Calculated properties

r2SCAN meta-GGA predicts that Cu1 P3 W2 (space group C2/m) has a shortest Cu–P bond length of 2.30 Å and a shortest W–P bond length of 2.42 Å.
r2SCAN meta-GGA gives RhPtAgSn (space group F-43m) an unscreened free-carrier plasma energy ħω_p of 5.87 eV, a lowest-energy plasmon of 15.51 eV, a −ε1/ε2 at 633 nm of 0.24, a solar energy absorption of an opaque layer of 41 %, a fraction of daylight transmitted by a 10-nm-thick film of 33 % and a mean imaginary part of the interband dielectric function from 800 to 2500 nm of 20.
r²SCAN+rVV10 predicts that Ag3 Te2 (space group P-42_1m) has an ε2 at 3 eV excluding the intraband (Drude) term of 5.7 and an ε2 at 5 eV excluding the intraband (Drude) term of 9.2.
r2SCAN meta-GGA predicts that Hf1 Mn1 Rh4 Zn2 (space group P4/mmm) has a Hf 5d projected DOS at the Fermi level (states/eV per Hf atom) of 0.23, a Mn 3d projected DOS at the Fermi level (states/eV per Mn atom) of 0.36, a Rh 4d projected DOS at the Fermi level (states/eV per Rh atom) of 0.61 and a Zn 3d projected DOS at the Fermi level (states/eV per Zn atom) of 0.008.
r2SCAN meta-GGA predicts that Ga2 Mg2 Sr1 (space group I4/mmm) has a lightness (L*) of 83, a CIE a* of -1, a CIE b* of 13 and a chroma C* of 13.
r²SCAN+rVV10 gives La8As4PSe3 (space group R-3m) a mean imaginary part of the interband dielectric function from 800 to 2500 nm of 0.40.
r2SCAN meta-GGA predicts that Al2 Pd9 V1 (space group P4/mmm) has a volume of 14.5 Å³ per atom.
r2SCAN meta-GGA predicts that MgAg4 (space group C2/m) has an elastic stiffness C11 of 148 GPa, an elastic stiffness C12 of 57.3 GPa, an elastic stiffness C13 of 66.8 GPa, an elastic stiffness C22 of 121 GPa, an elastic stiffness C23 of 78.9 GPa and an elastic stiffness C33 of 127 GPa.